{"compound": "diphosphorus pentaselenide", "space_group": "Fdd2", "system": "-2.4% biaxial strain in the (100) plane", "method": "PBE+rVV10L", "calculated bandgap [eV]": 0.5}
{"compound": "ordered InTe0.5Se0.5", "space_group": "R3m", "system": "-3% biaxial strain in the (0001) plane", "method": "PBE0@PBE", "calculated bandgap [eV]": 1.6}